First-principles data

PET-MAD-S 1.6 (machine-learned potential) gives Nb4Mo8IrRh3 (Cm, monoclinic) a shear modulus (Hill average) of 90.46 GPa, a Young's modulus (Hill average) of 237.6 GPa, a highest zone-centre vibration of the computed cell of 263.8 cm⁻¹, an energy of mixing from NbMo2Ir and NbMo2Rh in the Ama2 structure of -1.464 meV/atom, a Poisson's ratio (Hill average) of 0.313 and a longitudinal speed of sound in a polycrystal of 5.549 km/s. PET-OMat-S (machine-learned potential) gives Cu4C4N4SeS3 (R3m, rhombohedral) a shear modulus (Hill average) of 17.90 GPa, a Young's modulus (Hill average) of 47.61 GPa, an elastic constant C11 of 54.88 GPa, an elastic constant C12 of 26.61 GPa, an elastic constant C13 of 28.42 GPa and an elastic constant C33 of 202.8 GPa. MACE-MPA-0 (machine-learned potential) gives HfZr2Fe6Al3 (Immm, orthorhombic) a shear modulus (Hill average) of 86.58 GPa, a Young's modulus (Hill average) of 215.9 GPa, a highest zone-centre vibration of the computed cell of 275.4 cm⁻¹, an energy of mixing from HfFe2Al and ZrFe2Al in the Fm-3m structure of 0.352 meV/atom, a Poisson's ratio (Hill average) of 0.247 and a longitudinal speed of sound in a polycrystal of 5.786 km/s. MACE-MPA-0 (machine-learned potential) predicts that CsRbS2 (Imm2, orthorhombic) has a shear modulus (Hill average) of 5.40 GPa, a Young's modulus (Hill average) of 14.42 GPa, a Poisson's ratio (Hill average) of 0.335, a longitudinal speed of sound in a polycrystal of 2.764 km/s, a transverse speed of sound in a polycrystal of 1.377 km/s and an elastic Debye temperature of 133.2 K. PET-OMat-S (machine-learned potential) gives Hf4Ni4Al2SbAs (I-4, tetragonal) a shear modulus (Hill average) of 81.97 GPa, a Young's modulus (Hill average) of 205.5 GPa, a highest zone-centre vibration of the computed cell of 324.7 cm⁻¹, an energy of mixing from Hf2Ni2AlSb and Hf2Ni2AlAs in the I-42d structure of 7.617 meV/atom, a Poisson's ratio (Hill average) of 0.254 and a longitudinal speed of sound in a polycrystal of 5.112 km/s. DFT-PBEsol predicts that NbCo4Ag (F-43m, cubic) has a shear modulus (Hill average) of 96.49 GPa, a Young's modulus (Hill average) of 251.6 GPa, an elastic constant C11 of 327.8 GPa, an elastic constant C12 of 156.9 GPa, an elastic constant C44 of 104.7 GPa and a Poisson's ratio (Hill average) of 0.304. PET-OMat-S (machine-learned potential) gives CoPSe (P21/c) a shear modulus (Hill average) of 94.06 GPa, a Young's modulus (Hill average) of 228.8 GPa, a Poisson's ratio (Hill average) of 0.216, a longitudinal speed of sound in a polycrystal of 6.470 km/s, a transverse speed of sound in a polycrystal of 3.893 km/s and an elastic Debye temperature of 519.0 K. PET-MAD-S 1.6 (machine-learned potential) predicts that MgCdHg4Zn2Te8 (Cm) has a shear modulus (Hill average) of 12.23 GPa, a Young's modulus (Hill average) of 33.27 GPa, a highest zone-centre vibration of the computed cell of 262.1 cm⁻¹, an energy of mixing from CdHg2ZnTe4 and MgHg2ZnTe4 in the P3m1 structure of -0.733 meV/atom, a Poisson's ratio (Hill average) of 0.360 and a longitudinal speed of sound in a polycrystal of 2.942 km/s. MACE-MPA-0 (machine-learned potential) gives CdGa5Al5O16 (Cm, monoclinic) a shear modulus (Hill average) of 75.15 GPa, a Young's modulus (Hill average) of 196.6 GPa and a Poisson's ratio (Hill average) of 0.308. PET-MAD-S 1.6 (machine-learned potential) predicts that NbV7W6 (Pm, monoclinic) has a shear modulus (Hill average) of 63.26 GPa, a Young's modulus (Hill average) of 170.8 GPa, a highest zone-centre vibration of the computed cell of 276.4 cm⁻¹, an energy of mixing from V4W3 and Nb4W3 in the R-3m structure of 11.12 meV/atom, a Poisson's ratio (Hill average) of 0.350 and a longitudinal speed of sound in a polycrystal of 4.707 km/s. PET-OMat-S (machine-learned potential) predicts that Fe2Co3Pt2 (C2/m, monoclinic) has a shear modulus (Hill average) of 129.2 GPa, a Young's modulus (Hill average) of 293.2 GPa, a Poisson's ratio (Hill average) of 0.134, a longitudinal speed of sound in a polycrystal of 4.734 km/s, a transverse speed of sound in a polycrystal of 3.077 km/s and an elastic Debye temperature of 441.4 K. PET-OMat-S (machine-learned potential) gives V4Au2CN (P-3m1, trigonal) a shear modulus (Hill average) of 80.59 GPa, a Young's modulus (Hill average) of 210.2 GPa, an elastic constant C11 of 295.1 GPa, an elastic constant C12 of 105.5 GPa, an elastic constant C13 of 130.7 GPa and an elastic constant C33 of 285.3 GPa. DFT-PBEsol gives LaLuO3 (lanthanum lutetium oxide) (P-6m2, hexagonal) a shear modulus (Hill average) of 39.45 GPa, a Young's modulus (Hill average) of 105.8 GPa, an elastic constant C11 of 144.5 GPa, an elastic constant C12 of 94.89 GPa, an elastic constant C13 of 53.60 GPa and an elastic constant C33 of 335.2 GPa. SevenNet-l3i5 (machine-learned potential) predicts that MgHgZn6SeSTe6 (Cm, monoclinic) has a shear modulus (Hill average) of 17.85 GPa, a Young's modulus (Hill average) of 47.27 GPa, a highest zone-centre vibration of the computed cell of 295.9 cm⁻¹, an energy of mixing from Mg2Zn6SeSTe6 and Hg2Zn6SeSTe6 in the Cm structure of -0.108 meV/atom, a Poisson's ratio (Hill average) of 0.324 and a longitudinal speed of sound in a polycrystal of 3.579 km/s. MACE-MPA-0 (machine-learned potential) gives TaTi2SiC4 (P3m1, trigonal) a shear modulus (Hill average) of 59.62 GPa, a Young's modulus (Hill average) of 159.7 GPa, an elastic constant C11 of 254.8 GPa, an elastic constant C12 of 123.7 GPa, an elastic constant C13 of 115.4 GPa and an elastic constant C33 of 267.2 GPa. PET-OMat-S (machine-learned potential) gives Fe2Co3Ni2 (R3m, rhombohedral) a shear modulus (Hill average) of 63.47 GPa, a Young's modulus (Hill average) of 168.3 GPa, an elastic constant C11 of 287.9 GPa, an elastic constant C12 of 122.1 GPa, an elastic constant C13 of 77.46 GPa and an elastic constant C33 of 322.5 GPa. PET-OMat-S (machine-learned potential) predicts that Sc2MoMn (P4mm, tetragonal) has a shear modulus (Hill average) of 46.75 GPa, a Young's modulus (Hill average) of 118.0 GPa, an elastic constant C11 of 204.3 GPa, an elastic constant C12 of 30.08 GPa, an elastic constant C13 of 56.32 GPa and an elastic constant C33 of 89.86 GPa. DFT (r2SCAN) gives Rb2OsO4 (I-42m, tetragonal) a shear modulus (Hill average) of 3.20 GPa, a Young's modulus (Hill average) of 9.00 GPa, an elastic constant C11 of 29.86 GPa, an elastic constant C12 of 13.09 GPa, an elastic constant C13 of 11.53 GPa and an elastic constant C33 of 19.08 GPa. MACE-MPA-0 (machine-learned potential) predicts that Fe8Co4Si3Ge (P-43m, cubic) has a shear modulus (Hill average) of 93.78 GPa, a Young's modulus (Hill average) of 245.9 GPa, a highest zone-centre vibration of the computed cell of 334.9 cm⁻¹, an energy of mixing from Fe2CoGe and Fe2CoSi in the F-43m structure of 2.926 meV/atom, a Poisson's ratio (Hill average) of 0.311 and a longitudinal speed of sound in a polycrystal of 6.655 km/s. DFT-PBEsol gives Pb3GeO8 (P2, monoclinic) a shear modulus (Hill average) of 46.35 GPa, a Young's modulus (Hill average) of 125.3 GPa, a highest zone-centre vibration of the computed cell of 638.9 cm⁻¹, an energy of mixing from PbO2 and GeO2 in the Pbcn structure of 37.71 meV/atom, a Poisson's ratio (Hill average) of 0.352 and a longitudinal speed of sound in a polycrystal of 4.732 km/s. MACE-MPA-0+D3(BJ) (machine-learned potential) gives HfZrMoO6 (Cm, monoclinic) a shear modulus (Hill average) of 88.16 GPa, a Young's modulus (Hill average) of 231.5 GPa, a highest zone-centre vibration of the computed cell of 724.5 cm⁻¹, a Poisson's ratio (Hill average) of 0.313, a longitudinal speed of sound in a polycrystal of 6.622 km/s and a transverse speed of sound in a polycrystal of 3.454 km/s. PET-OMat-S (machine-learned potential) predicts that Ag5Al4 (I4/mmm) has a shear modulus (Hill average) of 23.90 GPa, a Young's modulus (Hill average) of 65.79 GPa, an elastic constant C11 of 115.8 GPa, an elastic constant C12 of 76.74 GPa, an elastic constant C13 of 75.33 GPa and an elastic constant C33 of 114.0 GPa. DFT (r2SCAN) gives Ir4Rh4Zn4AlIn3 (P-43m, cubic) a shear modulus (Hill average) of 88.38 GPa, a Young's modulus (Hill average) of 231.7 GPa, an elastic constant C11 of 292.8 GPa, an elastic constant C12 of 159.8 GPa, an elastic constant C44 of 106.9 GPa and an energy of mixing from IrRhZnAl and IrRhZnIn in the P-43m structure of 32.80 meV/atom. PET-OMat-S (machine-learned potential) gives VPd (P4/nmm, tetragonal) a shear modulus (Hill average) of 27.17 GPa, a Young's modulus (Hill average) of 77.59 GPa, an elastic constant C11 of 203.5 GPa, an elastic constant C12 of 197.2 GPa, an elastic constant C13 of 155.2 GPa and an elastic constant C33 of 202.0 GPa. DFT-PBEsol predicts that ZnInAsTe (R3m, rhombohedral) has a shear modulus (Hill average) of 24.59 GPa, a Young's modulus (Hill average) of 63.77 GPa, an elastic constant C11 of 91.74 GPa, an elastic constant C12 of 35.90 GPa and an elastic constant C13 of 29.74 GPa. PET-OMAD-S (machine-learned potential) predicts that MgCuPI (Pmm2, orthorhombic) has a shear modulus (Hill average) of 11.86 GPa, a Young's modulus (Hill average) of 32.66 GPa and a Poisson's ratio (Hill average) of 0.377. MACE-MPA-0 (machine-learned potential) predicts that FeCo3Ga2 (P-3m1, trigonal) has a shear modulus (Hill average) of 88.19 GPa, a Young's modulus (Hill average) of 229.8 GPa, an elastic constant C11 of 346.8 GPa, an elastic constant C12 of 137.9 GPa, an elastic constant C13 of 106.8 GPa and an elastic constant C33 of 354.9 GPa. MACE-MPA-0 (machine-learned potential) gives Cu2ZnSiSe2Te2 (C2, monoclinic) a shear modulus (Hill average) of 21.79 GPa, a Young's modulus (Hill average) of 57.61 GPa and a Poisson's ratio (Hill average) of 0.322. PET-OMat-S (machine-learned potential) gives Sc4Ni8Pt8ZnAu3 (Fmm2) a shear modulus (Hill average) of 66.23 GPa, a Young's modulus (Hill average) of 175.3 GPa, a highest zone-centre vibration of the computed cell of 327.0 cm⁻¹, an energy of mixing from ScNi2Pt2Au and ScNi2Pt2Zn in the Imm2 structure of -7.299 meV/atom, a Poisson's ratio (Hill average) of 0.324 and a longitudinal speed of sound in a polycrystal of 4.410 km/s. MACE-MPA-0 (machine-learned potential) predicts that Zr3RhCu2Al3 (P-62m, hexagonal) has a shear modulus (Hill average) of 53.05 GPa, a Young's modulus (Hill average) of 137.6 GPa, an elastic constant C11 of 172.1 GPa, an elastic constant C12 of 69.52 GPa, an elastic constant C13 of 94.06 GPa and an elastic constant C33 of 158.1 GPa. PET-OMAD-S (machine-learned potential) predicts that TiNb2Mo (Fm-3m) has a shear modulus (Hill average) of 32.36 GPa, a Young's modulus (Hill average) of 90.93 GPa, an elastic constant C11 of 214.2 GPa, an elastic constant C12 of 131.7 GPa, an elastic constant C44 of 27.49 GPa and a Poisson's ratio (Hill average) of 0.405. MACE-MPA-0 (machine-learned potential) gives Mn5Co2 (C2/c) a shear modulus (Hill average) of 88.55 GPa, a Young's modulus (Hill average) of 230.1 GPa, a Poisson's ratio (Hill average) of 0.299, a longitudinal speed of sound in a polycrystal of 5.939 km/s, a transverse speed of sound in a polycrystal of 3.179 km/s and an elastic Debye temperature of 480.8 K.